According to HSE06-D3(BJ)//r²SCAN+rVV10 with a ωB97M-V cluster correction, the reaction O-H* + InMe3 → O-InMe2* + CH4 (first ligand exchange) on α-cristobalite SiO2(101) with 2.4 OSiMe3 and 2.4 OH per nm² (1.63 nm² cell) (remark: r2SCAN+rVV10 missed its lab check on barriers) has an activation energy from the adsorbed state of 0.89 eV, an energy of the transition state with respect to the infinitely separated reactants of 0.16 eV, an E(TS) − E(adsorbed products) of 1.55 eV and an overall ΔE‡ including the desorption step (greatest rise from any state to any that follows it) of 0.89 eV.